Within r²SCAN, PdTiBaAs2 (No. 119) is found to have a mean Bader basin volume (Ba) of 27.2 Å³, a mean Bader basin volume (Ti) of 11.2 Å³, a mean Bader basin volume (Pd) of 21.2 Å³ and a mean Bader basin volume (As) of 27.8 Å³.

Within r²SCAN, SnPuNa2S4 (No. 10) is found to have a mean Bader basin volume (Na) of 9.5 Å³, a mean Bader basin volume (Pu) of 20.1 Å³, a mean Bader basin volume (Sn) of 18.9 Å³ and a mean Bader basin volume (S) of 31.8 Å³.

Within r²SCAN, Fe5Ta (No. 216) is found to have a mean Bader basin volume (Ta) of 14.8 Å³ and a mean Bader basin volume (Fe) of 12.4 Å³.

CsScSe2O6 (No. 62) was studied in r²SCAN, where its mean Bader basin volume (Cs) equals 35.7 Å³, its mean Bader basin volume (Sc) equals 8.5 Å³, its mean Bader basin volume (Se) equals 15.4 Å³ and its mean Bader basin volume (O) equals 16.3 Å³.

Within r²SCAN, Rh2SnP (Pmmn) is found to have a mean Bader basin volume (Rh) of 16.4 Å³, a mean Bader basin volume (Sn) of 19.4 Å³ and a mean Bader basin volume (P) of 13.4 Å³.

Ce2Pd3Ge5 (Ibam) was studied in r²SCAN, where its mean Bader basin volume (Ce) equals 21.0 Å³, its mean Bader basin volume (Pd) equals 19.6 Å³ and its mean Bader basin volume (Ge) equals 18.2 Å³.

Within r²SCAN, Rh5Ti6Ge (No. 71) is found to have a mean Bader basin volume (Ti) of 10.0 Å³, a mean Bader basin volume (Rh) of 19.8 Å³ and a mean Bader basin volume (Ge) of 18.7 Å³.

ZnHgS2 (No. 115) was studied in r²SCAN, where its mean Bader basin volume (Hg) equals 24.4 Å³, its mean Bader basin volume (Zn) equals 13.5 Å³ and its mean Bader basin volume (S) equals 26.1 Å³.

SnRh8La3 (No. 160) was studied in r²SCAN, where its mean Bader basin volume (La) equals 19.2 Å³, its mean Bader basin volume (Rh) equals 17.8 Å³ and its mean Bader basin volume (Sn) equals 19.8 Å³.

Within r²SCAN, LaNiN3 (Cmmm) is found to have a mean Bader basin volume (La) of 18.6 Å³, a mean Bader basin volume (Ni) of 12.2 Å³ and a mean Bader basin volume (N) of 11.5 Å³.

Within r²SCAN, IrRbCs2O4 (No. 119) is found to have a mean Bader basin volume (Cs) of 32.5 Å³, a mean Bader basin volume (Rb) of 25.8 Å³, a mean Bader basin volume (Ir) of 19.5 Å³ and a mean Bader basin volume (O) of 16.3 Å³.

CuSc2Ge2 (No. 12) was studied in r²SCAN, where its mean Bader basin volume (Sc) equals 11.9 Å³, its mean Bader basin volume (Cu) equals 15.7 Å³ and its mean Bader basin volume (Ge) equals 23.7 Å³.

Within r²SCAN, CrVGe (No. 62) is found to have a mean Bader basin volume (V) of 11.7 Å³, a mean Bader basin volume (Cr) of 12.3 Å³ and a mean Bader basin volume (Ge) of 18.5 Å³.

Within r2SCAN+rVV10, MoW7Se16 (No. 187) is found to have a mean Bader basin volume (W) of 14.2 Å³, a mean Bader basin volume (Mo) of 13.7 Å³ and a mean Bader basin volume (Se) of 23.9 Å³.

HfBa4P4 (No. 218) was studied in r2SCAN+rVV10, where its mean Bader basin volume (Ba) equals 29.7 Å³, its mean Bader basin volume (Hf) equals 15.1 Å³ and its mean Bader basin volume (P) equals 40.3 Å³.

Within r²SCAN, Zn2Ag3Ca (No. 194) is found to have a mean Bader basin volume (Ca) of 14.1 Å³, a mean Bader basin volume (Ag) of 22.0 Å³ and a mean Bader basin volume (Zn) of 17.2 Å³.

GaIn2Ni2 (No. 71) was studied in r²SCAN, where its mean Bader basin volume (Ni) equals 14.2 Å³, its mean Bader basin volume (In) equals 18.5 Å³ and its mean Bader basin volume (Ga) equals 14.5 Å³.

Within r²SCAN, Pd9Ta2Hf (No. 139) is found to have a mean Bader basin volume (Hf) of 12.5 Å³, a mean Bader basin volume (Ta) of 13.1 Å³ and a mean Bader basin volume (Pd) of 16.3 Å³.

Within r2SCAN+rVV10, V2Ra3Se8 (No. 166) is found to have a mean Bader basin volume (Ra) of 31.6 Å³, a mean Bader basin volume (V) of 10.6 Å³ and a mean Bader basin volume (Se) of 35.2 Å³.

Sn6Ru4Sr (No. 121) was studied in r²SCAN, where its mean Bader basin volume (Sr) equals 18.6 Å³, its mean Bader basin volume (Ru) equals 19.9 Å³ and its mean Bader basin volume (Sn) equals 23.2 Å³.

In5ZrY4 (No. 123) was studied in r²SCAN, where its mean Bader basin volume (Y) equals 18.5 Å³, its mean Bader basin volume (Zr) equals 19.6 Å³ and its mean Bader basin volume (In) equals 31.8 Å³.

TlFrI2 (No. 166) was studied in r2SCAN+rVV10, where its mean Bader basin volume (Fr) equals 46.8 Å³, its mean Bader basin volume (Tl) equals 35.2 Å³ and its mean Bader basin volume (I) equals 57.0 Å³.

WRh6Pt2 (C2/m) was studied in r²SCAN, where its mean Bader basin volume (W) equals 12.6 Å³, its mean Bader basin volume (Rh) equals 13.9 Å³ and its mean Bader basin volume (Pt) equals 16.0 Å³.

lithium tartrate (C4H4Li2O6) (No. 5) was studied in r2SCAN+rVV10, where its mean Bader basin volume (Li) equals 3.0 Å³, its mean Bader basin volume (H) equals 3.7 Å³, its mean Bader basin volume (C) equals 5.5 Å³ and its mean Bader basin volume (O) equals 16.7 Å³.

Within r²SCAN, PtZr6Sb2 (No. 189) is found to have a mean Bader basin volume (Zr) of 17.9 Å³, a mean Bader basin volume (Pt) of 28.6 Å³ and a mean Bader basin volume (Sb) of 31.2 Å³.

Within r2SCAN+rVV10, YLiNaCl5 (No. 15) is found to have a mean Bader basin volume (Na) of 10.8 Å³, a mean Bader basin volume (Li) of 3.5 Å³, a mean Bader basin volume (Y) of 13.9 Å³ and a mean Bader basin volume (Cl) of 35.4 Å³.

Within r²SCAN, WTiTlO5F (No. 46) is found to have a mean Bader basin volume (Tl) of 33.7 Å³, a mean Bader basin volume (Ti) of 6.9 Å³, a mean Bader basin volume (W) of 8.8 Å³, a mean Bader basin volume (O) of 14.4 Å³ and a mean Bader basin volume (F) of 14.4 Å³.

Al3Co2Ti (No. 123) was studied in r²SCAN, where its mean Bader basin volume (Ti) equals 13.0 Å³, its mean Bader basin volume (Co) equals 19.0 Å³ and its mean Bader basin volume (Al) equals 8.8 Å³.

Within r²SCAN, ScPd2Ga2Sn (P-3m1) is found to have a mean Bader basin volume (Sc) of 10.8 Å³, a mean Bader basin volume (Pd) of 20.5 Å³, a mean Bader basin volume (Ga) of 15.8 Å³ and a mean Bader basin volume (Sn) of 21.6 Å³.

Within r²SCAN, IrPd3Ga4 (R3) is found to have a mean Bader basin volume (Ir) of 19.5 Å³, a mean Bader basin volume (Pd) of 16.6 Å³ and a mean Bader basin volume (Ga) of 11.9 Å³.

Within r2SCAN+rVV10, NbAsSe5 (No. 11) is found to have a mean Bader basin volume (Nb) of 13.1 Å³, a mean Bader basin volume (As) of 16.2 Å³ and a mean Bader basin volume (Se) of 26.2 Å³.

PdWNb2 (No. 65) was studied in r²SCAN, where its mean Bader basin volume (Nb) equals 14.9 Å³, its mean Bader basin volume (W) equals 18.4 Å³ and its mean Bader basin volume (Pd) equals 17.7 Å³.